Simulation summary

We ran DFT (PBEsol) on a neutral Ru-on-Ge antisite in Ru4GeSi3 (R3) (32-atom cell) and found that its calculated E_gap (HOMO-LUMO) is 0.000 eV.
When the As(S) defect (site 1 of 4) in PtSnHf2S8 (P2/m) (12.5% As) is calculated with DFT-LDA, the calculated E_gap (HOMO-LUMO) is 0.000 eV.
When a neutral Mo vacancy (next to 6 Se) in WMoS2Se2 (P3m1) (36-atom cell) is calculated with DFT (PBE), the calculated E_gap (HOMO-LUMO) is 0.000 eV.
When the Bi(Se) defect (site 2 of 2) in KSbSe2 (P2/c) (1 in 16) is calculated with B3LYP, the calculated E_gap (HOMO-LUMO) is 1.354 eV, the net magnetic moment of the simulation cell (spin only) is 1 μB and the largest local spin magnetic moment μ_spin is 0.526 μB.
We ran SCAN on the Sn(In) defect in InSb (I-4m2) (under +1% of biaxial strain in the (001) plane, 25% Sn) and found that its calculated E_gap (HOMO-LUMO) is 0.000 eV.
When the Se(Sb) defect in In3As2Sb (I-4m2) (1 in 5) is calculated with r2SCAN meta-GGA, the calculated E_gap (HOMO-LUMO) is 0.000 eV.
When the I(i) (q = 0) defect in ZrZnI6 (R3) (32-atom cell) is calculated with HSE06@PBE, the calculated E_gap (HOMO-LUMO) is 0.990 eV, the net magnetic moment of the simulation cell (spin only) is 1 μB and the largest local spin magnetic moment μ_spin is 0.226 μB.
We ran WC on Pb substituting for Sb in SbFeO3 (R3c) (1 in 6) and found that its calculated E_gap (HOMO-LUMO) is 0.000 eV.